[LAK on r2SCAN geometries] amorphous InGaZnO4 of low density (5.53 g/cm³), O atom (bonded to 1 In and 2 Ga; 2.98 Å from the defect) at an O vacancy holding one H (charge +1; as H on metal; the missing O was bonded to 1 Ga and 2 Zn; nearest metals Ga at 1.7 Å, Zn at 2.0 Å, Ga at 3.0 Å, Zn at 3.1 Å and Ga at 3.7 Å) (remark: such values missed their lab check; a learned potential made the glass): ¹⁷O quadrupole coupling constant (C_Q) = 4.66 MHz